Calculated properties

Au3Sb4Y3 in I-43d, Zr-on-Y substitution; DD-RSH-CAM (remark: further charges may be stable); transition level above valence band (+1/0) 0.77 eV; transition level below conduction band (+1/0) 0.00 eV
Y3BiO3 in C2/m, (100) surface, ending in O over YBi; r²SCAN; surface energy 0.77 J/m²
lithium arsenide (Li3As) in P63/mmc, (0001) slab, outermost layer Li, subsurface LiAs, from the bulk band edges; HSE06; ionization potential 3.27 eV
InVO4 in Cmcm; r²SCAN; energy above hull 0.0 meV/atom; cohesive energy 5.35 eV/atom; density 4.69 g/cm³ [measured: InVO4 (phase not stated): density = 4.61 g/cm³ (crystalline phase)]
S4Y2Zn in Pnma, Zr-on-Y substitution, 4a position with (x, y, z) = (0, 0, 0); r2SCAN with HSE06 band edges; zero phonon line (hole capture at charge 0) 2.44 eV; relaxation energy (hole capture at charge 0) 0.40 eV; mean phonon energy (hole capture at charge 0) 38 meV; lower bound on the Huang Rhys factor (hole capture at charge 0) 10.6; classical barrier to nonradiative capture (hole capture at charge 0) 2.59 eV; emission peak if radiative (hole capture at charge 0) 2.04 eV
Mn2Al3 in P4132, dilute Cu solute; r²SCAN (remark: it replaces Al); heat of solution at saturation 0.15 eV; change of volume -3.7 Å³ per solute atom
CaSnO3 in Pnma, neutral Ca vacancy, Ca-rich; r²SCAN; unrelaxed formation energy 11.25 eV; change of net moment 2 μB
AuKS5 in Ibam, N-on-S substitution, crystallographic position 8j, x/a = 0.07, y/b = 0.16, z/c = 0; r2SCAN with HSE06 band edges; unpaired electrons (charge +1) 0.00; unpaired electrons (charge 0) 1; unpaired electrons (charge -1) 0.00
AgNi(SO4)2 in P-1; r²SCAN; energy of formation -1.22 eV per atom
cubic Hf3N4 in I-43d, C on N's site; r2SCAN with HSE06 band edges; transition level above valence band (+1/-1) 0.57 eV; transition level below conduction band (+1/-1) 1.38 eV
AuBaLaSe2Te in Cmcm, Ba vacancy; r2SCAN+rVV10 with HSE06 band edges; transition level above valence band (0/-1) 0.03 eV; transition level below conduction band (0/-1) 1.74 eV; transition level above valence band (-1/-2) 0.11 eV; transition level below conduction band (-1/-2) 1.65 eV
pyrochlore La2Hf2O7 in Fd-3m, O vacancy, site 48f at 0.42 0.12 0.12, in the growth that favours it most; r2SCAN with HSE06 band edges (remark: further charges may be stable); formation energy with Fermi level at valence band top (charge +2) -7.17 eV; formation energy with Fermi level at valence band top (charge +1) -3.48 eV; formation energy with Fermi level at valence band top (charge 0) 0.93 eV